Computed values

Within transition-state theory with Eckart tunneling on r2SCAN-D4//ωB97X-D3(BJ), the gas-phase ligand exchange MoH2(EtCp)2 + Al(CH3)3 → MoH(EtCp)2(CH3) + AlH(CH3)2 (remark: not checked against measurements) is found to have a log₁₀ of the second-order rate constant (cm³ molecule⁻¹ s⁻¹) in the infinite-pressure limit at 100 °C of -35.7, a log₁₀ of the second-order rate constant (cm³ molecule⁻¹ s⁻¹) in the infinite-pressure limit at 200 °C of -31.5, a log₁₀ of the second-order rate constant (cm³ molecule⁻¹ s⁻¹) in the infinite-pressure limit at 300 °C of -28.7 and a log₁₀ of the second-order rate constant (cm³ molecule⁻¹ s⁻¹) in the infinite-pressure limit at 400 °C of -26.7.